According to ωB97M-V//ωB97X-D3(BJ), the gas-phase dissociative ionization e⁻ + Sn(iPr)(NMe2)3 → Sn(iPr)(NMe2)2⁺ + NMe2 + 2 e⁻ (remark: not checked against measurements) has a thermochemical threshold energy at 0 K of 8.51 eV.
At the r2SCAN+rVV10 level, monoclinic P21/c ZrO2 with 6.25% La substitution on the cation sublattice and, on the O sublattice, 1.56% charge-compensating plus 1.56% uncompensated vacancies (stress-free, Zr30La2O62 SQS supercell, one configuration) (remark: not checked against measurements; the gap is narrow, which makes responses unsure) shows a mean static permittivity (at fixed strain) of 21.2, a mean optical permittivity of 5.35, a lowest principal static permittivity (at fixed strain) of 17.5, a middle principal static permittivity (at fixed strain) of 21.9 and a highest principal static permittivity (at fixed strain) of 24.1.
According to r2SCAN, titanium disilicide [Fddd] (C54 crystal, b axis shortest and c longest, stretched parallel to [010], all but the axial stress relaxed) has a Young's modulus (at small strain) of 322 GPa.
At the ωB97M-V//ωB97X-D3(BJ) (ωB97X-V for some structures) level, the gas-phase protolysis Ni(acac)2 + HCl → Ni(acac)Cl + Hacac (Hacac: acetylacetone (enol), acac: acetylacetonate) (remark: this method missed its lab check on activation energies; the saddle lies below the separated products; a ground state's spin is unsure) shows an activation enthalpy at 298 K (from separated reactants, triplet path) of -17.4 kJ/mol.
According to r2SCAN+rVV10, a Hf atom (bonded to 4 O, and to 2 O of the surface) of intact adsorbed Hf(OMe)4 on surface-hydroxylated m-HfO2(-111) (2.3 OH_t and 2.3 OH_br per nm²) (adsorbate coverage of 0.76 per nm²) (remark: a bond of the surface opens) has a shortest bond length Hf-O of 1.92 Å, a longest bond length Hf-O of 2.17 Å, a shortest bond length Hf-O (to the surface) of 2.06 Å, a longest bond length Hf-O (to the surface) of 2.15 Å and a height above the adsorbate-free surface's top heavy atom of 0.9 Å.
According to RPBE, the Σ3 (110) twist grain boundary in fcc Ir (remark: not checked against measurements; the cut leaves faces that lie above the crystal's plain ones) has a work of separation of 4.39 J/m².
According to r2SCAN+rVV10, the band of the Si-Cl stretch of Cl bonded to Si (mixed with the motion of the slab's own bonds; the higher in wavenumber of 2 such; one mode per cell) on Si(100)-(2×1), with one Cl on each dimer atom (1.2 nm² cell) (remark: not checked against measurements; this method's intensities are noisy on Si and Ge, and weak ones by twofold or more) has an infrared intensity (per cell, field normal to the surface) of 100 km/mol.
At the ωB97X-D3(BJ) level, gaseous Ir(CO)(CNMe) (name: carbonyl(methyl isocyanide)iridium) shows a zero-point energy of 1.525 eV.